First-principles data

Q: What does GGA-PBE give for a germanium dopant on a silicon site (GeSi) in tetragonal HgCu₂SiSe₄ (I4̄, no. 82) (1 out of 4)?
A: The substitution energy is 0.28 eV.

Q: What does DFT-LDA give for Ir substituting for Pd in Pd (Fm-3m) (1 in 27) (remark: doubtful: it includes the strain energy of another functional's geometry)?
A: The substitution energy is 0.47 eV.

Task: estimate the GGA-PBE result for a germanium dopant on a nitrogen site (GeN) in AlN ((0001)-oriented, in-plane biaxial strain of +2.4%, 1 of 24 sites doped) (remark: doubtful: it includes the strain energy of another functional's geometry).
Answer: substitution energy 7.68 eV

Task: estimate the DFT-LDA result for an aluminum dopant on a zinc site (AlZn) (site 1 of 3) in trigonal Zn₃Cd₃S₅Te (P3m1, no. 156) (1 out of 9) (remark: doubtful).
Answer: substitution energy 0.42 eV

Q: What does GGA-PBEsol give for a gallium dopant on a germanium site (GaGe) (site 4 of 5) in orthorhombic ordered Si₀.₁₂₅Ge₀.₈₇₅ (Amm2, no. 38) (1 out of 28)?
A: The substitution energy is 0.12 eV.

Q: What does r²SCAN+rVV10 give for a tin dopant on an arsenic site (SnAs) (site 4 of 5) in rhombohedral Al₇P₂As₅ (R3m, no. 160) (1 out of 15) (remark: doubtful: it includes the strain energy of another functional's geometry)?
A: The substitution energy is 2.81 eV.

Task: estimate the DFT-LDA result for a germanium dopant on a gallium site (GeGa) (next to 2 P and 2 Sb) in orthorhombic AlGa₂P₂Sb (Imm2, no. 44) (-2.25% biaxial strain in the (001) plane ({001} in the parent tetragonal cell), 1/10 doping) (remark: doubtful: it includes the strain energy of another functional's geometry).
Answer: substitution energy 1.36 eV

Q: What does PET-OMAD-S (machine-learned potential) give for a selenium dopant on an arsenic site (SeAs) in trigonal In₃AsSb₂ (P3̄m1, no. 164) (1 out of 4)?
A: The substitution energy is -0.79 eV.

Task: estimate the r2SCAN meta-GGA result for O substituting for N in La2NP (R-3m) (under +1% of biaxial strain in the (0001) plane ({111} on the underlying cubic axes), 1 in 7).
Answer: substitution energy -3.65 eV

Q: What does RPBE give for Zn substituting for Al (next to 9 Al, 2 Mo and 3 Ru) in MoRuAl4 (Cmmm) (1 in 24) (remark: doubtful: it includes the strain energy of another functional's geometry)?
A: The substitution energy is 0.93 eV.

Q: What does revPBE give for Cl substituting for Te in Cd3ZnSe3Te (P3m1) (1 in 4) (remark: doubtful: it includes the strain energy of another functional's geometry)?
A: The substitution energy is 0.35 eV.

Task: estimate the r²SCAN+D3(BJ) result for a silicon dopant on a gallium site (SiGa) in rhombohedral GaBP₂ (R3m, no. 160) (1 out of 7) (remark: doubtful).
Answer: substitution energy 0.74 eV

Q: What does r2SCAN meta-GGA give for a tantalum dopant on a sodium site (TaNa) in monoclinic NaBaP₆ (Cm, no. 8) (1 out of 4) (remark: doubtful: it includes the strain energy of another functional's geometry)?
A: The substitution energy is 1.41 eV.

Task: estimate the GGA-PBEsol result for a phosphorus dopant on a selenium site (PSe) (site 1 of 2) in monoclinic ordered ZnSe₀.₅Te₀.₅ (P2, no. 3) (1 out of 6).
Answer: substitution energy 1.34 eV

Task: estimate the MACE-MPA-0 (machine-learned potential) result for Ta substituting for Ti in Ti3Al (P63/mmc) (under -2.25% of biaxial strain in the (0001) plane, 1 in 18).
Answer: substitution energy 0.24 eV

Task: estimate the MACE-MPA-0 (machine-learned potential) result for a scandium dopant on an yttrium site (ScY) in rhombohedral Al₂YLaO₆ (R32, no. 155) (1 out of 4).
Answer: substitution energy 1.07 eV

Task: estimate the GGA-PBEsol result for Sb substituting for As (site 1 of 5) in Ga2Al4PAs5 (Cm) (1 in 15).
Answer: substitution energy 0.88 eV

Q: What does DFT-LDA give for an antimony dopant on a selenium site (SbSe) in hexagonal ordered GaSe₀.₅S₀.₅ (P6̄m2, no. 187) (1 out of 8) (remark: doubtful: it includes the strain energy of another functional's geometry)?
A: The substitution energy is 2.07 eV.

Q: What does PET-OMat-S (machine-learned potential) give for V substituting for Ti in TiTaC2 (Pmmn) (1 in 8)?
A: The substitution energy is 1.20 eV.

Task: estimate the GGA-PBEsol result for an indium dopant on a gallium site (InGa) in wurtzite GaP (P6₃mc, no. 186) (1 out of 18).
Answer: substitution energy 0.57 eV

Task: estimate the DFT-LDA result for a zinc dopant on a gallium site (ZnGa) in tetragonal GaAs (I4̄m2, no. 119) ((001)-oriented, in-plane biaxial strain of -3%, 1 of 16 sites doped) (remark: doubtful: it includes the strain energy of another functional's geometry).
Answer: substitution energy 0.53 eV

Task: estimate the MACE-MPA-0 (machine-learned potential) result for As substituting for S (site 2 of 3) in Zr2S3Se (P3m1) (1 in 12) (remark: doubtful: it includes the strain energy of another functional's geometry).
Answer: substitution energy 2.50 eV

Task: estimate the SevenNet-0 (machine-learned potential) result for Ga substituting for Si in HfNi2Si2 (I4/mmm) (1 in 10).
Answer: substitution energy 0.94 eV

Task: estimate the GGA-PBEsol result for a zinc dopant on an indium site (ZnIn) in hexagonal InMo₃Te₃ (P6₃/m, no. 176) (1 out of 4).
Answer: substitution energy 0.92 eV

Q: What does GGA-PBE give for S substituting for Se in Se (Pbam) (1 in 32)?
A: The substitution energy is 0.40 eV.

Q: What does GGA-PBEsol give for Pt substituting for Cu in MoSi2-type Hf2Cu (I4/mmm) (under -0.8% of biaxial strain in the (001) plane, 1 in 9)?
A: The substitution energy is -1.85 eV.

Task: estimate the r²SCAN+D3(BJ)-ATM result for a chlorine dopant on an oxygen site (ClO) in tetragonal ThO₂ (I4/mmm, no. 139) ((001)-oriented, in-plane biaxial strain of -2%, 1 of 16 sites doped).
Answer: substitution energy 7.54 eV

Task: estimate the r2SCAN meta-GGA result for Mg substituting for Na in NaCuO2 (C2/m) (1 in 12).
Answer: substitution energy -2.01 eV

Task: estimate the WC result for a zinc dopant on a cobalt site (ZnCo) in fluorite-type CoSi₂ (Fm3̄m, no. 225) (1 out of 8) (remark: doubtful: it includes the strain energy of another functional's geometry).
Answer: substitution energy 2.39 eV

Task: estimate the MACE-MPA-0 (machine-learned potential) result for a scandium dopant on a molybdenum site (ScMo) in hexagonal ordered W₀.₅Mo₀.₅Te₂ (P6̄m2, no. 187) (1 out of 4) (remark: doubtful: it includes the strain energy of another functional's geometry).
Answer: substitution energy -0.87 eV

Q: What does r2SCAN meta-GGA give for a tin dopant on a cadmium site (SnCd) in cubic PbCdNa₂ (F4̄3m, no. 216) (1 out of 8)?
A: The substitution energy is 0.54 eV.

Q: What does MACE-MPA-0 (machine-learned potential) give for an arsenic dopant on a sulfur site (AsS) in tetragonal ordered PbS₀.₂₅Se₀.₇₅ (P4/mmm, no. 123) (1 out of 4)?
A: The substitution energy is 1.38 eV.